First-principles data

Task: estimate the PBEsol result for MoPtRuTa in Pmmm.
Answer: ΔE_f -0.37 eV per atom

Task: estimate the r²SCAN result for BiIMgS2 in C2/m.
Answer: effective mass of electrons 0.40 m₀